trigonal HfSnSe$_{2}$Te$_{2}$ [P3m1], at 1.5 GPa
functional: mBEEF
density of states within about 0.4 eV of the Fermi level: 0.219 states/eV per atom

orthorhombic Cu$_{2}$CoO$_{3}$ [Pmmn]
functional: SCAN+rVV10
density of states within about 0.4 eV of the Fermi level: 0.433 states/eV per atom
spin polarisation near the Fermi level: 3.81 %
largest spin moment on one atom: 2.653 μB

trigonal NbPt$_{3}$Se$_{6}$Te$_{2}$ [P3m1]
functional: LDA
density of states within about 0.4 eV of the Fermi level: 0.466 states/eV per atom

orthorhombic ZrTaMo$_{2}$S$_{8}$ [Pmm2], +1% biaxial strain in the (010) plane
functional: GFN1-xTB (tight binding)
remark: doubtful: it relaxed to a cell whose proportions differ from the given one's by over 8%
density of states within about 0.4 eV of the Fermi level: 0.609 states/eV per atom
energy relative to the unstrained cell: 2.003 meV/atom
mean in-plane stress, positive in tension: 1.670 GPa

Ti4SnS6Se4 [P3m1], at 0.5 GPa
functional: r2SCAN+rVV10
density of states within about 0.4 eV of the Fermi level: 0.229 states/eV per atom

monoclinic VTeS [P2/m], spins ferromagnetic
functional: HISS
density of states within about 0.4 eV of the Fermi level: 0.187 states/eV per atom
spin polarisation near the Fermi level: 43.79 %
largest spin moment on one atom: 1.752 μB

orthorhombic Sn$_{5}$Cd$_{2}$Se$_{3}$Te$_{4}$ [Imm2], on the lattice of Sn5Zn2Se3Te4
functional: PBEsol
density of states within about 0.4 eV of the Fermi level: 0.208 states/eV per atom

LuPdAl [Pnma], +3% uniaxial strain along [001]
functional: BEEF-vdW
density of states within about 0.4 eV of the Fermi level: 0.473 states/eV per atom

monoclinic Y$_{5}$ScSb$_{6}$ [C2/m]
functional: PBEsol
density of states within about 0.4 eV of the Fermi level: 0.177 states/eV per atom

h-Fe$_{3}$O$_{4}$ [Cmcm], at 15 GPa
functional: PBEsol
remark: not the ground state
density of states within about 0.4 eV of the Fermi level: 0.881 states/eV per atom
spin polarisation near the Fermi level: -48.44 %
largest spin moment on one atom: 3.203 μB
experiment: Fe3O4 (Fd-3m) at ambient pressure: ordered moment = 3.7 μB (powder, for Fe, 298 K, B (octahedral) site, room temperature uncertain)

orthorhombic Fe$_{3}$Ir$_{3}$Co$_{8}$ [Cmmm], +3% uniaxial strain along [010], other dimensions held
functional: r2SCAN
density of states within about 0.4 eV of the Fermi level: 0.724 states/eV per atom
spin polarisation near the Fermi level: -47.23 %
largest spin moment on one atom: 3.181 μB
energy relative to the unstrained cell: 8.956 meV/atom
uniaxial stress, positive in tension: 7.729 GPa

orthorhombic CoAu$_{3}$In$_{3}$Sn [Pmm2], spins alternating (010) planes
functional: r2SCAN
density of states within about 0.4 eV of the Fermi level: 0.417 states/eV per atom
largest spin moment on one atom: 1.446 μB